Simulation summary

At the r2SCAN+rVV10 level, the band of the Mo-O stretch of O bonded to Mo (one mode per cell) at the reacting site before the step O-MoOCl3* + H → O-MoOCl2* + HCl (earlier: MoOCl4 binds at O-H and loses Cl as HCl) on α-cristobalite SiO2(101) with 4.9 single silanols per nm² (1.6 nm² cell) (remark: not checked against measurements) shows an IR intensity per cell from the dynamic dipole normal to the surface of 12 km/mol.